In experiments on MoYB4 (Pbam), the band gap is 0.28 eV (resistivity vs temperature). At the G0W0 with spin-orbit coupling level, MoYB4 (Pbam) shows a theoretical bandgap energy of 0.40 eV.

According to r2SCAN, Cu2Nb3Hf2 (I4/mmm) has a cell volume per atom of 17.3 Å^3/atom.

At the r2SCAN+rVV10 level, the (112) surface of CsWOF6 (Cm) shows an E_surf of 0.20 J/m^2.

At the r2SCAN+rVV10 level, chalcopyrite SnMgSb2 shows a density of 4.68 g/cc, an energy relative to the most stable decomposition products of 22 meV atom⁻¹ and a cohesive energy per atom of 2.91 eV/atom.

When SiO2 (quartz, P3121) is measured, the band gap is 9.0 eV (approximate). At the HSE06 level, SiO2 (R32) shows a theoretical bandgap energy of 7.46 eV.

At the r2SCAN with the gap of HSE06, with independent particles level, W2SnTi2PbO12 (Pc) shows a k (film, λ = 532 nm) of 0.00 and a n_film(532 nm) of 2.75.

At the r2SCAN+U, with HSE06's ε∞ level, VTaO4 (I41md) shows a static relative permittivity of 39.9.

At the r2SCAN level, Re5TiO18 (P-3m1) shows a photon-energy span of the optically clear window above the lowest-lying plasmon mode of 0.84 eV, a spectral width of the hyperbolic region of 0.01 eV, a CIELAB chroma of 30, a L* of 42, a colour coordinate a* of -5 and a CIELAB yellow-blue coordinate b* of -30.